Task: estimate the DFT-r2SCAN result for Be6Hg2MgZn3Te12 in Cm (remark: doubtful).
Answer: electron effective mass 0.39 m_e